Q: What does DFT (r2SCAN) give for ZnFe (space group P4/mmm, no. 123)?
A: The density ρ is 8.04 g/cc, the formation energy ΔEcp relative to the most competing phases is 10 meV atom⁻¹, the E_coh is 3.08 eV atom⁻¹ and the density of states at the Fermi level is 0.40 per eV per atom.

Task: estimate the DFT (r2SCAN) result for Ta3TiN6 (space group Cmcm, no. 63).
Answer: atomic volume 11.9 Å^3/atom